| Compound | Space group | Case | Method | Vibrational energy ħω of B in the fixed host (lowest of three modes) [meV] | Vibrational energy ħω of B in the fixed host (middle of three modes) [meV] | Vibrational energy ħω of B in the fixed host (highest of three modes) [meV] |
|---|---|---|---|---|---|---|
| HfC | Fm-3m, no. 225 | bound B–vacancy pair, with the vacancy on the Hf site,, B coordinated to 4 C, host C in off-lattice positions | DFT (r2SCAN) | 40 | 56 | 94 |
| Au | Fm-3m, no. 225 | vacancy-trapped boron, boron with 5 Au in its first coordination shell | DFT (r2SCAN) | 45 | 67 | 67 |